Computed values

According to HSE06-D3(BJ)//r2SCAN+rVV10, (cyclopentadienyl)tris(dimethylamido)hafnium adsorbed on a full inhibitor layer of benzotriazole (bound by benzotriazole + OH* → C6H4N3* + H2O; 2.1 per nm²) on amorphous SiO2 surface bearing 4.1 OH groups per nm² (lateral cell area: 1.45 nm²) (remark: not checked against measurements; one patch of a glass that a learned potential made; the slab has a lower form) has a non-dissociative adsorption energy (negative if bound) of -1.08 eV.
According to r2SCAN+rVV10, MoO2Cl2 adsorbed on a full inhibitor layer of acetic acid (bound by AcOH + NH2* → C2H3O2* + NH3; 4.3 per nm²), less one molecule per cell, on amorphous Si3N4 with 4.3 NH2 and 4.3 NH per nm² (1.16 nm² cell) (remark: not checked against measurements; one patch of a glass that a learned potential made; the slab has a lower form) has a non-dissociative adsorption energy (negative if bound) of -1.32 eV.
At the RPBE//r2SCAN+rVV10 level, 1,2-ethanedithiol adsorbed on pristine W(110) (lateral cell area: 1.13 nm²) (remark: not checked against measurements) shows a non-dissociative adsorption energy (negative if bound) of -1.38 eV.
According to optB88-vdW//r2SCAN+rVV10, triethylaluminium adsorbed on a full inhibitor layer of (dimethylamino)trimethylsilane (bound by SiMe3(NMe2) → SiC5H14N* + ½ H2; 1.9 per nm²) on pristine Ru(0001) (lateral cell area: 1.57 nm²) (remark: not checked against measurements; the inhibitors move aside, over an unknown barrier) has a non-dissociative adsorption energy (negative if bound) of -0.98 eV.
At the r2SCAN+rVV10 level, MoCl5 adsorbed on a full inhibitor layer of phenol (bound by phenol + OH* → C6H5O* + H2O; 3.6 per nm²) on amorphous Al2O3 with 7.2 OH per nm² (1.11 nm² cell) (remark: not checked against measurements; one patch of a glass that a learned potential made; the slab has a lower form) shows a non-dissociative adsorption energy (negative if bound) of -0.69 eV.